Calculations on monoclinic Cu6Ag2PtIr (Pm) with LDA yield a density of states within about 0.4 eV of the Fermi level of 0.408 states/eV per atom. With r2SCAN, we obtain for IrPb (Cmcm) a density of states within about 0.4 eV of the Fermi level of 0.544 states/eV per atom and a highest zone-centre vibration of the computed cell of 165.1 cm⁻¹. With HSE06, we obtain for monoclinic Sn3Si4C3 (Cm) a density of states within about 0.4 eV of the Fermi level of 0.137 states/eV per atom. With HSE06, we obtain for monoclinic Bi2Sc6SbS3 (C2/m) a density of states within about 0.4 eV of the Fermi level of 0.379 states/eV per atom, a highest zone-centre vibration of the computed cell of 299.6 cm⁻¹ and an energy of mixing from Sc2BiS and Sc2SbS in the R-3m structure of 1.306 meV/atom. With r2SCAN, we obtain for trigonal Co9TiTa2 (P-3m1) a density of states within about 0.4 eV of the Fermi level of 0.897 states/eV per atom. With r2SCAN, we obtain for hexagonal hafnium diboride a density of states within about 0.4 eV of the Fermi level of 0.097 states/eV per atom, a Drude plasma energy (mean over directions) of 4.833 eV, a Drude plasma energy (in the basal plane) of 4.903 eV, a Drude plasma energy (along c) of 4.690 eV, a resistivity times mean free path, ρλ (mean over directions) of 21.63 10⁻¹⁶ Ω m² and a resistivity times mean free path, ρλ (in the basal plane) of 21.00 10⁻¹⁶ Ω m². With PBEsol, we obtain for rhombohedral RuRbO3 (R-3m) a density of states within about 0.4 eV of the Fermi level of 0.364 states/eV per atom. Calculations on triclinic ordered Pt5Si0.5Ge0.5 (P-1) with r2SCAN+SOC (remark: doubtful: the cells may differ in a second way, such as a distortion that only some of them made, so their differences needn't come from the stated change) yield a density of states within about 0.4 eV of the Fermi level of 0.741 states/eV per atom. Calculations on orthorhombic PbFe (Cmmm) with LDA yield a density of states within about 0.4 eV of the Fermi level of 0.793 states/eV per atom, a spin polarisation near the Fermi level of -38.37 % and a largest spin moment on one atom of 2.651 μB. Calculations on modified-fluorite ruthenia with vdW-DF3-opt2 yield a density of states within about 0.4 eV of the Fermi level of 0.565 states/eV per atom. Calculations on tetragonal Ni2IrNb2Ta (I4/mmm) with HISS yield a density of states within about 0.4 eV of the Fermi level of 0.634 states/eV per atom and an energy of mixing from Nb3IrNi2 and Ta3IrNi2 in the P4/mmm structure of -6.166 meV/atom. With PBEsol, we obtain for tetragonal Ti2ZrScSb2 (I4mm) a density of states within about 0.4 eV of the Fermi level of 0.853 states/eV per atom and a highest zone-centre vibration of the computed cell of 294.1 cm⁻¹. Calculations on Zr3Nb2MoN6 (P3m1) with vdW-DF2 yield a density of states within about 0.4 eV of the Fermi level of 0.460 states/eV per atom. Calculations on tetragonal V5ZrC6 (P4/mmm) (on the lattice of ZrTi5C6) with HSE06 yield a density of states within about 0.4 eV of the Fermi level of 0.477 states/eV per atom. Calculations on CuAl2-type In2Ag with HISS yield a density of states within about 0.4 eV of the Fermi level of 0.315 states/eV per atom. With r2SCAN, we obtain for orthorhombic In3Ag6Nb2Ta (Cmmm) a density of states within about 0.4 eV of the Fermi level of 0.542 states/eV per atom. Calculations on AlB2 (P6/mmm) with HISS yield a density of states within about 0.4 eV of the Fermi level of 0.103 states/eV per atom. Calculations on Mn4CN (Fdd2) with PBEsol+SOC yield a density of states within about 0.4 eV of the Fermi level of 0.815 states/eV per atom, a largest spin moment on one atom of 2.220 μB and a largest orbital moment on one atom, in size of 0.025 μB. With PBEsol, we obtain for rhombohedral TiO3 (R-3m) a density of states within about 0.4 eV of the Fermi level of 0.535 states/eV per atom, a spin polarisation near the Fermi level of -82.43 % and a largest spin moment on one atom of 0.676 μB. Calculations on tetragonal Zr6CB5 (P4/mmm) with HISS yield a density of states within about 0.4 eV of the Fermi level of 0.443 states/eV per atom. With r2SCAN+rVV10, we obtain for hexagonal SnV3C2 (P63/mmc) a density of states within about 0.4 eV of the Fermi level of 0.795 states/eV per atom. With r2SCAN+rVV10, we obtain for orthorhombic Pb3Si3Ge2 (Pmm2) a density of states within about 0.4 eV of the Fermi level of 0.197 states/eV per atom. Calculations on trigonal Cu9Au2Al (P-3m1) with r2SCAN+D4 yield a density of states within about 0.4 eV of the Fermi level of 0.294 states/eV per atom and an energy of mixing from AuCu3 and AlCu3 in the Pm-3m structure of 20.53 meV/atom. With r2SCAN, we obtain for orthorhombic Pb3Ti8Ge (Imm2) a density of states within about 0.4 eV of the Fermi level of 0.890 states/eV per atom and an energy of mixing from Ti2Ge and Ti2Pb in the P63/mmc structure of 15.33 meV/atom.